## La2PtNi3 in R-3m
r²SCAN+rVV10 results
formation energy from the elements: -0.52 eV/atom

## AuGeSb in P213
PBEsol results
formation energy from the elements: -0.06 eV/atom

## CuAgCs2Te2 in P-6m2
AM05 results
formation energy from the elements: -0.56 eV/atom

## NiCu in Pmma
TM results
formation energy from the elements: 0.06 eV/atom

## Ag6SrF8 in R-3
PET-MAD-S 1.6 (machine-learned potential) results
formation energy from the elements: -1.74 eV/atom

## Al2SSeTe in Cm
PBEsol results
formation energy from the elements: -0.70 eV/atom

## BeCd6Te7 in R3
PBEsol results
formation energy from the elements: -0.37 eV/atom

## Ni2PtGe4 in R-3m
r²SCAN+rVV10 results
formation energy from the elements: -0.28 eV/atom

## W7Hf2 in P-3m1
PET-OMat-S (machine-learned potential) results
formation energy from the elements: 0.02 eV/atom

## ordered Zr0.5Ti1.5Ni2InSb in C2
PET-OMat-S (machine-learned potential) results
formation energy from the elements: -0.49 eV/atom

## Ga2CuIr2FeTi2 in I-4
PET-OMat-S (machine-learned potential) results
formation energy from the elements: -0.54 eV/atom

## CdAsP in R3m
PBEsol results
formation energy from the elements: 0.15 eV/atom

## SiAl2C in R-3m
LDA results
remark: doubtful: it includes the strain energy of another functional's geometry
formation energy from the elements: 0.10 eV/atom

## Ga2Au2Sr in P4/nmm
MACE-MPA-0 (machine-learned potential) results
formation energy from the elements: -0.60 eV/atom

## ordered WFe3Si0.5Ge1.5 in I4mm
r²SCAN results
remark: doubtful: a missing or small moment may come from starting with too little spin, or none
formation energy from the elements: 0.22 eV/atom

## ordered NiCoSi0.75Ge0.25 in Pm
r²SCAN results
formation energy from the elements: -0.32 eV/atom

## Ga5NiPdSr in Imm2
PET-OMat-S (machine-learned potential) results
formation energy from the elements: -0.47 eV/atom

## Li2Al2GeO6 in C2/m
RPA@r²SCAN results
remark: doubtful: it includes the strain energy of another functional's geometry
formation energy from the elements: -2.70 eV/atom

## Al4Co5Fe in P4/mmm
r²SCAN results
formation energy from the elements: -0.50 eV/atom

## Fe4CoMn3 in P4/mmm
PET-OMat-S (machine-learned potential) results
formation energy from the elements: 0.03 eV/atom

## Al3Ag2Sr in P6/mmm
PBEsol+D3(BJ) results
formation energy from the elements: -0.30 eV/atom

## Mo6Ta in R-3m
HSE06 results
formation energy from the elements: -0.08 eV/atom

## Cu2InSb in P4/mmm
r²SCAN results
formation energy from the elements: 0.21 eV/atom

## Si2C3 in Imma
HSE06+D3(BJ) results
formation energy from the elements: 0.50 eV/atom

## TaLaMg2O6 in R-3
SevenNet-l3i5 (machine-learned potential) results
formation energy from the elements: -2.89 eV/atom

## CeNF in R-3m
PBEsol results
formation energy from the elements: -2.59 eV/atom

## La3Cu in Pnma
PET-OMat-S (machine-learned potential) results
formation energy from the elements: -0.07 eV/atom

## AlZn2NaSe4 in Ama2
LDA results
remark: doubtful: it includes the strain energy of another functional's geometry
formation energy from the elements: -0.73 eV/atom

## Cu2Mn in Immm
PET-OMat-S (machine-learned potential) results
remark: doubtful: it relaxed to a cell whose proportions differ from the given one's by over 8%
formation energy from the elements: 0.08 eV/atom

## Au2CuBi in Fm-3m
PBEsol+D3 results
remark: doubtful: it includes the strain energy of another functional's geometry
formation energy from the elements: 0.15 eV/atom

## Ti4IrNi3 in R-3m
HSE06 results
remark: doubtful: it includes the strain energy of another functional's geometry
formation energy from the elements: -0.50 eV/atom

## Y3Co2Pb3 in C2/m
MACE-MPA-0 (machine-learned potential) results
formation energy from the elements: -0.28 eV/atom